DFT results

Mg<sub>2</sub>Hg<sub>2</sub>OF<sub>6</sub> in Pmmn, orthorhombic | SevenNet-l3i5 (machine-learned potential) | formation enthalpy: -2.29 eV/atom
K5LiS6 in Amm2 | r2SCAN (remark: doubtful: it includes the strain energy of another functional's geometry) | formation enthalpy: -1.06 eV/atom